First-principles data

At the BEEF-vdW, on RPBE's structures level, the (001) surface of TaMoN (P4/nmm) (slab: large) shows a ΔE_CO* (BEEF-vdW) of -0.864 eV.

According to r²SCAN, Y4O4S3 (Amm2) has a calculated density of 4.61 g/cm³, a ΔE vs. competing phases of 27 meV atom⁻¹ and an E_coh of 6.51 eV atom⁻¹.

At the r²SCAN level, a (101)-oriented surface of Pd5TiSi (P4/mmm) shows a work function φ of 4.5 eV.

According to r²SCAN, a (10-12)-oriented surface of Zr3C2N (P-3m1) (remark: on (10−12), O next to Zr, H to C and Zr) has a r²SCAN barrier height ΔE‡ for dissociating adsorbed H2O of 0.22 eV and a r2SCAN transition-state energy for H2O dissociation of -0.522 eV.

At the RPBE level, a (10-10)-oriented surface of Zr5Sb3N (P6_3/mcm) (slab: large) shows an adsorption energy of atomic hydrogen at the GGA-RPBE level of -0.73 eV.

At the r2SCAN+U+rVV10 level, a (11-1)-oriented surface of WLuO4 (P2/c) shows a γ_surf of 1.1 J/m2.

According to r2SCAN+rVV10, Ge2Se3 (R-3m) has a calculated density of 5.74 g/cm³, a ΔE vs. competing phases of 75 meV atom⁻¹, an E_coh of 3.45 eV atom⁻¹ and a DOS at EF of 0.44 per eV per atom.

According to r²SCAN, V_Ca^× in Bi3Pt2Ca3 (Cmcm) (Ca-rich) has a defect formation enthalpy ΔHf of 2.5 eV.